* Si-O bond-breaking step in wet etching of borosilicate glass (cluster model SiF₃-OB(OH)₃⁻) by aqueous OH⁻, associative alternative to the lowest reaction path identified, at 1 M etchant with 3 more explicit waters: ωB97M-V/SMD//B3LYP-D4 (remark: this method missed its lab check; continuum solvation is poor at so high a charge) effective activation Gibbs energy at 25 °C (maximum rise above the lowest preceding minimum, reactants included) 62.7 kJ/mol
* missing O atom with H added, near the boundary of amorphous Al₂O₃ on amorphous InGa₃Zn₂O₈, 0.8 Å deep in a-InGa₃Zn₂O₈, measured from interface 2: hybrid DFT (HSE06) (remark: one site in one model; a metastable level; the passivant doesn't stay bonded at the defect; includes a wider rearrangement of the stack; this method missed its lab check) (+2/+1) charge transition level above the a-InGa₃Zn₂O₈ VBM 1.61 eV
* gas-phase dissociative electron attachment e⁻ + GeMe2Cl2 → GeMeCl2⁻ + CH3: r²SCAN-D4//ωB97X-D3(BJ) (remark: not checked against measurements) minimum energy thermochemically required for the reaction at 0 K 0.33 eV
* TaN (P-62m), H migration by the interstitial mechanism: PBEsol on rescaled r²SCAN geometries (remark: not checked against measurements) migration energy for three-dimensional diffusion excluding zero-point energy 2.98 eV, 3D diffusion barrier with r2SCAN zero-point correction 3.03 eV
* clean Al(111) surface after uptake of 3.6 F atoms/nm², removal of one surface atom as AlF3(g), surface unit cell of 0.83 nm²: RPBE//r²SCAN+rVV10 (remark: not checked against measurements; a rebuilt layer, which a real surface needn't reach; an upper bound) E_rem, lowest value among the sites found, any ligands sourced from the surface 0.74 eV
* BuOH adsorbed on α-cristobalite SiO2(101) with 4.9 single silanols per nm², molecular adsorbate, areal density 0.61 nm⁻²: HSE06-D3//r²SCAN+rVV10 (remark: the same calculation in r2SCAN+rVV10 missed its lab check) adsorption energy, negative when adsorption is favourable -0.99 eV
* otherwise H-passivated Si(001)-2×1 surface, reaction F* + H* → HF(g) (recombinative desorption) at neighbouring atoms of two dimers in one row (Ge-F and Ge-H), surface cell area 2.36 nm²: transition-state theory on r²SCAN+rVV10 (remark: this method missed its lab check on barriers; a state with two lone dangling bonds may have a lower, spin-polarized form; the products lie above the transition state) log10 k (k in s⁻¹) at 400 °C -0.5, log10 k (k in s⁻¹) at 600 °C 2.6, log10 k (k in s⁻¹) at 800 °C 4.6, log10 k (k in s⁻¹) at 1000 °C 6.0
* SiBr4 adsorbed on Si-terminated TaSi2(10-12): rev-vdW-DF2 longest Br–Si bond in the adsorbed species 2.22 angstrom
* aqueous cleavage of the Si-O bond of SiF2-O in the ring SiF2O(SiH2O)2 (a cluster model of strained SiO2) by HF with H3O⁺, explicit solvation by 3 extra waters, 1 molar etchant in preassociated form, associative channel: ωB97M-V/C-PCM//B3LYP-D4 (remark: this method missed its lab check) effective activation Gibbs energy at 25 °C (maximum rise above the lowest preceding minimum, reactants included) 84.2 kJ/mol, log10 of the reaction rate per bond in 1/s from the Eyring equation at 25 °C with the preassociated etchant complex at 1 M -2.0
* adsorbate-free, TiO₂-terminated (001) slab of tetragonal SrTiO₃, etch step *Ti + *OH + HCl(g) → *Ti-Cl + H2O(g) (HCl turning OH into H2O, with its Cl going to Ti; once the site has reacted with 1 HCl), surface unit cell of 1.21 nm²: RPBE//r²SCAN+rVV10 (remark: not checked against measurements; a barrierless path may exist; a better way to the gas may need less; the barrier may be largely the molecule's release from another site) overall activation barrier including product desorption (maximum energy increase from any state to a subsequent one) 0.41 eV
* gas-phase dissociative electron attachment e⁻ + MoO2Cl2(SMe2) → MoOCl2(SMe2)⁻ + O: r²SCAN-D4//ωB97X-D3(BJ) (remark: not checked against measurements) minimum energy thermochemically required for the reaction at 0 K 4.29 eV
* gaseous Re(NMe2), name: (dimethylamido)rhenium: PBE0-D3(BJ)//ωB97X-D3(BJ) (remark: not checked against measurements; includes a large, rough spin-orbit shift) negative-ion vertical detachment energy 0.72 eV
* bare W(110) surface relative to amorphous SiO₂ with 4.1 OH nm⁻², initial uptake of (cyclopentadienyl)tris(dimethylamido)hafnium after the inhibitor 1-hexyne (100 Pa; a full layer wherever it stays), precursor partial pressure 10 Pa: transition-state theory on r²SCAN+rVV10 (no better than guessing on published processes) (remark: this method missed its lab check on sticking probabilities; first steps on ideal surfaces, not a film's selectivity; one patch of a glass that a learned potential made; the slab has a lower form; this approach missed its lab check on selectivity; uptake on W(110) is rough) log10 of the uptake rate ratio of W(110) to SiO₂ at 150 °C -63.6, log10 of the uptake rate ratio of W(110) to SiO₂ at 250 °C -53.6, log10 of the uptake rate ratio of W(110) to SiO₂ at 350 °C -46.7
* In-Zn-O in the amorphous phase (In:Zn at. ratio 1:2), O atom (of those within 4 Å) whose 1s level changes most at an O vacancy (charge 0): LAK on r²SCAN geometries (remark: such values missed their lab check; a learned potential made the glass; some sites may ionize in a larger cell; some sites aren't minima in HSE06; some sites include a lasting rearrangement of the glass) ¹⁷O NMR quadrupolar coupling magnitude abs(C_Q), averaged over 8 sites 3.50 MHz, ¹⁷O C_Q magnitude (min of 8 sites) 1.64 MHz, max abs(C_Q) of ¹⁷O over 8 sites 5.22 MHz, ¹⁷O NQCC (C_Q) magnitude scatter (1σ, N = 8 sites) 1.44 MHz
* hydrolysis of Si(OH)₂F–OSiH₃ (a cluster mimicking SiO₂) at the Si–O bond promoted by H₃PO₄(aq), explicit solvation by 3 further H2O, 1 mol dm⁻³ etchant, by an associative mechanism: DLPNO-CCSD(T)/CBS//B3LYP-D4 plus ωB97M-V/SMD solvation (remark: this method missed its lab check) effective activation Gibbs energy at 25 °C (maximum rise above the lowest preceding minimum, reactants included) 69.6 kJ/mol, base-10 logarithm of the per-bond Eyring rate in s⁻¹ at 25 °C and an etchant concentration of 1 mol L⁻¹ 0.6
* the gas-phase dissociative electron attachment e⁻ + Rh(O2CH) → Rh⁻ + O2CH: r²SCAN-D4//ωB97X-D3(BJ) (remark: not checked against measurements; an atom's spin-orbit lowering may be too small) minimum energy thermochemically required for the reaction at 0 K 2.48 eV
* amorphous InGaZnO_x (In/Ga/Zn molar ratio 4/2/3), O atom (bonded to 1 In and 3 Zn; 2.96 Å from the defect) at an O vacancy holding one H (charge +1; as H on metal; the missing O was bonded to 1 In, 1 Ga and 2 Zn; nearest metals Ga at 1.7 Å, Zn at 2.1 Å, In at 2.5 Å, Zn at 2.8 Å and Zn at 3.5 Å): LAK on r²SCAN geometries (remark: such values missed their lab check; a learned potential made the glass) ¹⁷O QCC (C_Q) 1.84 MHz
* the reaction CHCH(O)CHC* + O* → CCHCH(C)O* + OH* on Ir(111): RPBE//rev-vdW-DF2 (remark: not checked against measurements) reaction energy E_rxn, non-interacting separate adsorbates 0.24 eV
* gas-phase dissociation MoO2(Me-amd)2⁻ (rearranged) → MoO2(Me-amd)⁻ + Me-amd, Me-amd: N,N'-dimethylacetamidinato: ωB97M-V//ωB97X-D3(BJ) (remark: not checked against measurements) 0 K dissociation energy 2.61 eV
* Ti (P63/mmc), C trapped at a vacancy, vacancies in equilibrium, under 1 bar each of CH4 and H2, if no compound forms: r²SCAN+rVV10 on rescaled r²SCAN geometries (remark: not checked against measurements; a site further from the vacancy may bind it more) base-10 logarithm of the solid solubility of carbon at 100 °C in atoms per matrix atom -12.0, base-10 logarithm of the solid solubility of carbon at 400 °C in atoms per matrix atom -4.0
* aqueous conversion of [Ca(C5H7O2)(H2O)5]⁺ (pentagonal bipyramidal, singlet, ligand bound by 2 carbonyl O) to [Ca(C5H7O2)(H2O)6]⁺ (dodecahedral, singlet, ligand bound by 2 carbonyl O), balanced by liquid water; ligand, in any protonation state: acetylacetonate: LC-ωPBE-D3(BJ)/SMD//B3LYP-D4 with no outer waters (remark: not checked against measurements) standard Gibbs free energy change at 25 °C 17.4 kJ/mol
* bare TiN(100), reaction [C5H7O2]* + MoCl5 → Cl* + [C5H7O2]MoCl4* at a full inhibitor layer of acetylacetone (enol) (bound by Hacac → C5H7O2* + ½ H2; 3.4 per nm²), 1.78 nm² cell: optB88-vdW//r²SCAN+rVV10 (remark: not checked against measurements; from a constrained structure, not a true saddle) apparent activation energy relative to the separated reactants 0.23 eV
* gaseous SiH3SiF3: ωB97X-D3(BJ) electric dipole moment 2.11 D
* gaseous VO(OH), name: hydroxooxovanadium: ωB97M-V//ωB97X-D3(BJ) (remark: the singlet is spin-contaminated, so the true gap is probably about twice this) singlet energy relative to the triplet (without ZPE) 0.41 eV